First-principles data

Q: What does DFT-HSE06 give for K substituting for Zn in zinc telluride in F-43m?
A: The d_min(K–Te), q = +1 is 3.30 angstrom, the K off-site displacement, q = +1 is 1.40 angstrom, the d_min(K–Te), q = 0 is 3.03 angstrom and the K off-site displacement, q = 0 is 1.25 angstrom.